1. unsupported 2-cation-layer ZrO2 (100) slab cleaved from the cubic Fm-3m phase, bare surfaces, constrained to its original symmetry: r²SCAN+rVV10 (remark: the same calculation in HSE06 missed its lab check; keeps its phase only while its symmetry is held; the k-mesh can miss a band edge) ionisation energy (from the bulk band edge, mean of both faces) 8.44 eV
2. free-standing HfO2 slab (parent phase: antipolar orthorhombic Pbca, orientation: (010), cation layers: 6), indexing cell 10.0 Å × 5.2 Å × 5.0 Å, H2O uptake of 5 per 50 Å² per side: one-shot HSE06 on r²SCAN+rVV10 orbitals and geometries (remark: this method missed its lab check; some molecules are loosely bound and turn easily; sensitive to the arrangement of H; the k-mesh can miss a band edge) ionisation energy (from the bulk band edge, mean of both faces) 6.71 eV
3. free-standing (100) slab of monoclinic (P21/c) Hf0.5Zr0.5O2 with 6 cation layers, Hf/Zr in alternate layers, double-sided adsorption, 2 H2O per side, cell area 27 Å²: HSE06 on r²SCAN+rVV10 geometries (remark: this method missed its lab check; sensitive to the arrangement of H; the k-mesh can miss a band edge) ionisation energy (from the bulk band edge, mean of both faces) 7.50 eV